With r²SCAN, we obtain for wurtzite-stannite ZnCu2GeS4 (+1.6% uniaxial strain along [010]) a hole effective mass mh* harmonically averaged over directions of 0.532 m₀, an E_strain of 1.337 meV atom⁻¹ and an applied uniaxial stress (σ > 0 for tension) of 1.595 GPa.
With PBEsol, we obtain for Sr2B2O5 (Immm) a hole effective mass mh* harmonically averaged over directions of 1.664 m₀.
With PBEsol, we obtain for Ag2SiSeTe2 (Cmc2_1) (-0.8% biaxial strain in the (100) plane) a hole effective mass mh* harmonically averaged over directions of 0.491 m₀, an E_strain of 0.770 meV atom⁻¹ and an avg. in-plane stress (+ = tension) of -0.544 GPa.
Calculations on C10H4F2O2Te (Pnma) with LDA yield a hole effective mass mh* harmonically averaged over directions of 5.543 m₀.
Calculations on TaNa3Se4 (I-42m) with HSE06 (remark: doubtful: two programs disagree under PBEsol) yield a hole effective mass mh* harmonically averaged over directions of 2.619 m₀.
With r²SCAN, we obtain for zincblende BeSe (-3% biaxial strain in the (111) plane) a hole effective mass mh* harmonically averaged over directions of 0.362 m₀, an E_strain of 20.40 meV atom⁻¹ and an avg. in-plane stress (+ = tension) of -6.582 GPa.
With HLE17, we obtain for ordered In0.875Ga0.125Se0.625S0.375 (P3m1) a hole effective mass mh* harmonically averaged over directions of 0.467 m₀.
Calculations on ordered Mg0.5Cd0.5SiAs2 (I-4) with PBEsol yield a hole effective mass mh* harmonically averaged over directions of 0.198 m₀, an isotropic shear modulus μ (Hill approximation) of 29.56 GPa, a VRH-averaged elastic modulus E of 77.01 GPa, an elastic stiffness c11 of 98.57 GPa and an elastic stiffness c12 of 49.38 GPa.
With r²SCAN, we obtain for K2MgCl2Br2 (I4/mmm) a hole effective mass mh* harmonically averaged over directions of 1.811 m₀.
With r²SCAN, we obtain for ordered CuIn0.5Al0.5SSe (P1) a hole effective mass mh* harmonically averaged over directions of 0.507 m₀.
Calculations on PbZrSn2O6 (P4mm) (at 5 GPa) with mTASK (remark: doubtful) yield a hole effective mass mh* harmonically averaged over directions of 0.765 m₀.
Calculations on ZrO2 (Pca21) with MS1 yield a hole effective mass mh* harmonically averaged over directions of 1.917 m₀.